Computed values

Cu2O:Na ([Na] = 10^17 cm⁻³, growth temperature 450 °C, anion share 0) was studied in VASP (PBEsol), where its acceptor level equals 0.145 eV.
SnS:Li ([Li] = 10^18.7 cm⁻³, growth temperature 300 °C, anion share 0.9) was studied in HSE (33% exact exchange) with charged-cell correction, where its acceptor level equals 0.00139 eV.
Within HSE (25% exact exchange in Si, 33% in Ge), Ge with 50% Si, doped with 10^19.2 cm⁻³ B, grown at 900 °C is found to have an acceptor level of 0.0179 eV.
GeO2 doped to 10^15.3 cm⁻³ with aluminum, grown at 1250 °C in 10^0 bar of hydrogen with the anion chemical potential a fraction 1 of the way from the anion-poor to the anion-rich limit, and subsequently annealed at 900 °C was studied in HSE (33% exact exchange) with charged-cell correction (remark: hydrogen from H2 or its compound with the anion, whichever gives it the lower chemical potential), where its acceptor level equals 0.692 eV.
BAs:Be ([Be] = 10^19.7 cm⁻³, growth temperature 850 °C, anion share 0.6) was studied in HSE (25% exact exchange, 33% in cubic BN), where its acceptor level equals 0.0488 eV.
Within VASP (PBEsol with hybrid band edges), ZnO doped to 10^18 cm⁻³ with lithium, grown at 1300 °C in 10^0 bar of hydrogen with the anion chemical potential a fraction 0.9 of the way from the anion-poor to the anion-rich limit, and subsequently annealed at 750 °C (remark: hydrogen from H2 or its compound with the anion, whichever gives it the lower chemical potential) is found to have an acceptor level of 0.400 eV.